formula  space group  system  method  calculated band gap [eV]  lab value
Ti2SnN  P63/mmc, No. 194  biaxially strained by -1% in the (0001) plane  AM05  0.0  -
Y2Ru2O7 pyrochlore  -  -3% (001) biaxial strain, out-of-plane dimension fixed  PBEsol+DMFT  0.0  -
HfFe6Ge6  P6/mmm  -  PBEsol  0.0  -
Hf2Sn3S4Se6  P3m1  -0.75% biaxial strain in the (0001) plane  B3LYP  1.5  -
HfTi4N  C2/c  +2.4% biaxial strain in the (010) plane  r2SCAN  0.0  -
Ni2Mo2AgCu3  P4mm, No. 99  in the Ti2Mo2AgCu3 lattice  r2SCAN  0.0  -
PdPt2CoGe2  P-6m2  -  HSE06  0.0  -
Sc2Se3  Immm, No. 71  -  HSE06  1.3  Sc2Se3 (Fddd): band gap 2.13 eV
LiNbO3-type ZnGeO3  R3c, No. 161  -  HSE06  3.6  -
Cu2HgSiSeTe3  Cm, No. 8  -  HSE06  0.7  -
BaLa2MgS5  I4/mcm, No. 140  +2% [110] uniaxial strain  HSE06  2.3  -
MnNi6Ga  P4/mmm  -2.4% uniaxial strain along [001]  LDA  0.0  -
XeF2  I4/mmm, No. 139  -  HSE06+D3  4.8  -
MoIrRu3Ni3  P-4m2  -  HSE06  0.0  -
Al2BAs3  Imm2, No. 44  -  PBEsol  0.6  -
MgCd3SeTe3  P3m1  -3.6% biaxial strain in the (0001) plane, other dimensions held  HSE06  1.5  -